Calculated properties

r²SCAN+rVV10 gives the reaction H(surface) + HI(g) → I(surface) + H2(g) on partially I-substituted Si(100)-(2×1):H (one H per dimer atom, 6.8 H nm⁻² exchanged for I) (1.18 nm² cell) (remark: this method missed its lab check on metals) an average reaction energy from zero to this coverage of -0.80 eV and an average reaction energy from 5.1 per nm² to this coverage of -0.52 eV.